Ni3InSn (Pnma) by PBE → volume 15.3 Å³/atom
HfAl₂BaO₆ (P4/mmm) by r2SCAN → volume 10.4 Å³/atom
BiPdLaSb (P4/nmm) by PBE → volume 27.1 Å³/atom
CoNi3Si4 (Pm), on the lattice of PtNi3Si4 by LDA → density of states within about 0.2 eV of the Fermi level 0.329 states/eV per atom